Computed values

| Compound | Symmetry | System | Method | Remark | Result |
|---|---|---|---|---|---|
| protolytic ligand exchange Al(CH3CH(CH3)O)(CH3)I + HI → Al(CH3CH(CH3)O)I2 + CH4 in the gas phase | - | - | transition-state theory with Eckart tunneling on PBE0-D3(BJ)//ωB97X-D3(BJ) | the same calculation in ωB97M-V missed its lab check on rates | log10 rate constant (cm3 molecule-1 s-1, 100 °C, high-P limit) -16.0; log10 rate constant (cm3 molecule-1 s-1, 200 °C, high-P limit) -15.7; log10 rate constant (cm3 molecule-1 s-1, 300 °C, high-P limit) -15.4; log10 rate constant (cm3 molecule-1 s-1, 400 °C, high-P limit) -15.1 |
| gaseous Nb(iPr)Cl4 | - | name: tetrachloro(isopropyl)niobium | G0W0@ωB97X-D3(BJ)//ωB97X-D3(BJ) | not checked against measurements | binding energy of occupied level 13, counted from the highest, with levels of like energy grouped 14.8 eV; binding energy of occupied level 14, counted from the highest, with levels of like energy grouped 15.6 eV; binding energy of occupied level 15, counted from the highest, with levels of like energy grouped 16.2 eV; binding energy of occupied level 16, counted from the highest, with levels of like energy grouped 19.6 eV; binding energy of occupied level 17, counted from the highest, with levels of like energy grouped 22.9 eV; binding energy of occupied level 18, counted from the highest, with levels of like energy grouped 24.5 eV |
| CF2O* on Rh(100) | - | - | detailed balance with unit sticking on optB88-vdW//rev-vdW-DF2 | the same calculation in rev-vdW-DF2 missed its lab check on binding energies; some starts fell apart, so it may be short-lived | log₁₀ of the desorption rate coefficient in s⁻¹ at 200 °C 9.1; log₁₀ of the desorption rate coefficient in s⁻¹ at 300 °C 10.4; log₁₀ of the desorption rate coefficient in s⁻¹ at 400 °C 11.4 |
| pristine MgO(100) surface | - | reaction NH3 → NH2* + H* (dissociative adsorption), 1.41 nm² simulation cell | RPBE//r2SCAN+rVV10 | r2SCAN+rVV10 missed its lab check on barriers; the products lie above the transition state; the saddle covers only part of the step; the saddle may be that of another motion | Ea from the start of the path -0.01 eV; transition state energy with respect to the isolated reactants 0.05 eV |
| rhombohedral YOF | R-3m, #166 | substitutional arsenic on the oxygen site | G0W0 from r2SCAN + r2SCAN relaxation energies | an unsure finite-size correction; the carriers may be the host's own; a charge may not be stable; the host's gap may be too narrow; not converged with the cell's size; not checked against measurements | transition level ε(7+/5+) measured from the VBM 1.15 eV |
| amorphous 1:3:6 indium-gallium-zinc oxide | - | O atom (bonded to 4 Zn; 3.15 Å from the defect) at interstitial H (charge +1; as a hydroxyl; nearest metals Zn at 2.3 Å, Zn at 2.4 Å, Zn at 2.5 Å, Zn at 2.6 Å and In at 2.8 Å) | HSE06 on r2SCAN geometries | such values missed their lab check; a learned potential made the glass; includes a lasting rearrangement of the glass | ¹⁷O C_Q -2.02 MHz |
| tin interstitial in amorphous SiBCN with 8% hydrogen | - | charge state +4, EF at midgap, averaged over the lowest-energy site of each cell | DFT (r2SCAN) | not checked against measurements; the glass is a bond-switching model; the guest binds to a flaw of the glass in some cells; the glass settled further in some cells | solution energy with bulk tin as the reference state 5.20 eV; solution energy relative to a free Sn atom 2.07 eV |
| interstitial O in amorphous Ga-Zn oxide (Ga:Zn = 5:1) | - | at a site where it rests at charge 0 as a peroxide ion, with O bonded to Ga at 2.00 Å, Zn at 2.32 Å, and O bonded to Ga at 1.89 Å, Ga at 1.93 Å, Fermi level at the conduction band minimum, against ½O2 | hybrid DFT (HSE06) | a learned potential made the glass; not checked against measurements, and a related check on crystals missed; a single hole may be bound too weakly; one site in one model | formation energy in charge state -1 -0.50 eV |